Simulation summary

When NbCo3 (I4/mmm) is calculated with PBEsol (remark: doubtful), the spin polarization ratio near the Fermi energy is -27.26 %.

We ran mBEEF on TiVMo2O6 (R3) (remark: doubtful) and found that its spin polarization ratio near the Fermi energy is -14.91 % and its maximum local spin moment is 1.751 μ_B.

When CsTlRuF6 (F-43m) is calculated with SOGGA11, the spin polarization ratio near the Fermi energy is -100 % and the maximum local spin moment is 1.509 μ_B.

When TiAlSe3 (Pnma) is calculated with r2SCAN, the spin polarization ratio near the Fermi energy is 99.66 % and the maximum local spin moment is 0.937 μ_B.

When HfTi2Cr2N5 (R-3m) is calculated with HSE06 (remark: not the ground state; doubtful), the spin polarization ratio near the Fermi energy is -14.14 %.

We ran r2SCAN on Gd4SnPTe2 (Imma) (C2/m site ordering, fraction of unlike pairs = 62%) and found that its spin polarization ratio near the Fermi energy is -8.36 %, its maximum local spin moment is 7.083 μ_B and its energy measured from that of the P2/m ordering with an unlike-pair fraction of 46% is 72.91 meV per atom.

We ran rMS-RPBEl on Sc4FeCo3 (P4/mmm) and found that its spin polarization ratio near the Fermi energy is 18.18 % and its maximum local spin moment is 0.829 μ_B.

When MoReTe4 (P-6m2) is calculated with rev-vdW-DF2, the spin polarization ratio near the Fermi energy is 11.97 % and the maximum local spin moment is 0.374 μ_B.